Calculated properties

Task: estimate the r2SCAN+rVV10 shifted to the HSE06 gap result for trigonal Br6CsPuY in P-31c, #163.
Answer: real part of the refractive index at 589 nm with the electric field perpendicular to c 1.24 and c-axis refractive index at 589 nm 1.77

Q: What does r2SCAN+rVV10 shifted to the HSE06 gap give for C26H19N3O6 in C2?
A: The refractive index (589 nm, 8° from c) is 1.60, the refractive index at 589 nm nearly parallel to a* is 1.92 and the refractive index nb at 589 nm is 1.97.